{"formula": "Sr2PtAg", "sg": "P21/m", "xc": "r2SCAN", "N(EF) including spin-orbit coupling [per eV per atom]": 0.38}
{"formula": "CoW3(PO4)6", "sg": "R3, #146", "xc": "r²SCAN+U", "average on-site plus induced spin moment μs per Co [μB]": 3}
{"formula": "C2H7N7O3", "sg": "Fdd2", "xc": "r²SCAN+rVV10", "conduction-band effective mass along a [mₑ]": 3.2, "electron effective mass along [010] [mₑ]": 7.1, "c-axis electron effective mass [mₑ]": 13}
{"formula": "Y2RuSn2", "sg": "Ibam, #72", "case": "99Ru Mössbauer spectroscopy", "xc": "r2SCAN", "δ(Ru) relative to metallic Ru [mm/s]": -0.37, "Ru quadrupole coupling constant [mm/s]": 0.49, "zz component of the Ru electric-field-gradient tensor in its principal axis system [×10²¹ V/m²]": 6.31, "EFG asymmetry parameter η at the Ru site": 0.67}
{"formula": "TlY2PuO8", "sg": "Cmmm, #65", "xc": "r2SCAN", "electron occupation of the 6s subshell per thallium atom": 0.8, "VBM-referenced center of mass of the occupied Tl 6s partial DOS [eV]": -5.02, "electron occupation of the 6p subshell per thallium atom": 0.6, "VBM-referenced center of mass of the occupied Tl 6p partial DOS [eV]": -2.85, "electron occupation of the 4d subshell per yttrium atom": 1.1, "VBM-referenced center of mass of the occupied Y 4d partial DOS [eV]": -2.53}
{"formula": "La2In8Al", "sg": "P4/mmm, #123", "xc": "r2SCAN", "B0 [GPa]": 53}
{"formula": "Co3Sn4", "sg": "R-3m, #166", "xc": "r2SCAN", "Fermi-level DOS projected onto Co 3d orbitals (per eV per Co atom)": 0.52, "Fermi-level DOS projected onto Sn 5s orbitals (per eV per Sn atom)": 0.029, "Fermi-level DOS projected onto Sn 5p orbitals (per eV per Sn atom)": 0.24}
{"formula": "Mg2ZrIn4", "sg": "I4/mmm, #139", "xc": "r2SCAN", "ρλ along the worst axis [×10⁻¹⁶ Ω m²]": 19.3}
{"formula": "Mg6ZnGa2", "sg": "C2/m, #12", "xc": "r2SCAN", "density of states at the Fermi level [per eV per atom]": 0.35}
{"formula": "CrVO3", "sg": "P1, #1", "xc": "r²SCAN+U", "VB1–VB2 splitting in the spin channel of the VBM [eV]": 0.13}
{"formula": "SrFeAuP", "sg": "P4/nmm, #129", "xc": "r2SCAN", "magnetic moment per atom [μ_B/atom]": 0.00}
{"formula": "La3Rh4In2", "sg": "C2/m, #12", "xc": "r2SCAN", "electron occupation of the 5d subshell per lanthanum atom": 2.0, "occupied La 5d band center relative to the Fermi level [eV]": -2.25, "electron occupation of the 4f subshell per lanthanum atom": 0.2, "occupied La 4f band center relative to the Fermi level [eV]": -1.72, "electron occupation of the 4d subshell per rhodium atom": 8.4, "occupied Rh 4d band center relative to the Fermi level [eV]": -2.15}